Task: estimate the r2SCAN ΔSCF on r2SCAN+rVV10 geometries result for a surface Y atom (bonded to 5 O, and to S of the adsorbate; 0.9 Å below the adsorbate-free surface's top heavy atom; one of 3 alike) beside reacted EtSH (split into C2H5S (on Y) and H (on O)) on bare bixbyite Y2O3(111) (coverage 0.52 per nm²) (remark: its lab check passed, but had no case like this; other products may be lower; less sure for a transition metal in a compound).
Answer: Y 3d5/2 binding energy shift relative to the substrate peak 0.15 eV, initial-state term of ΔE_B(Y 3d5/2) relative to the substrate line 0.13 eV and Y 3d5/2 final-state shift vs. the substrate line 0.02 eV